DFT results

compound & symmetry & system & method & remark & computed bandgap energy [eV] \\
\hline
BaCoSi2 & Pmmn & (100) surface, 9.7 Å film & LDA & - & 0.00 \\
Zr5In3 & - & (110) film, about 8 Å thick ({101} on the underlying tetragonal axes), with Ga for the outermost In & HSE12 & - & 0.00 \\
MgRb₂ClBr₃(100) surface & #71 & 12.5 Å film & r2SCAN & - & 4.21 \\
Sn₂AuPd₈(001) surface & #71 & 17.9 Å film & HSE06 & - & 0.00 \\
CoRh₂Se₆ & - & (100)-cut slab, about 9 Å thick (on the ordered crystal's own axes) & HSEsol+SOC & - & 0.00 \\
CdYCsBr₆(112̄0) surface & #149 & 10.7 Å film & r2SCAN & - & 3.70 \\
Cr8N & P42/mnm & (100) surface, 8.2 Å film & HSE06 & - & 0.00 \\
Ga₂In₃PAs₄ & #44 & - & HSE06 & - & 0.75 \\
ZnNi₄Sc₅ & #123 & - & r2SCAN & - & 0.00 \\
CrKTe₂ & #166 & - & PBEsol & - & 0.37 \\
Hf2SeTe3 & Pm & sheet, 3 layers & HSE06+D3(BJ) & doubtful & 0.22 \\
MoW₅Ta₄ & #123 & - & HSE06 & - & 0.00 \\